[r2SCAN] O vacancy with 2 H atoms added near the interface between amorphous SiO2 and β-Ga2O3(-201), 1.0 Å into the β-Ga2O3 from interface 1 (remark: one site in one model; the passivant doesn't stay bonded at the defect; a nearby site is lower; a lower state of another sort isn't counted; includes a wider rearrangement of the stack; its depth differs with its charge; the same calculation in HSE06 missed its lab check): transition level above valence band of β-Ga2O3 (+4/+2) = 1.05 eV
[r2SCAN] missing O atom near the interface of noncrystalline Al2O3 with the β-Ga2O3(-201) surface, 3.1 Å into the amorphous Al2O3 from interface 1 (remark: one site in one model; one charge is only metastable; the same calculation in HSE06 missed its lab check): transition level above valence band of β-Ga2O3 (+1/0) = 3.48 eV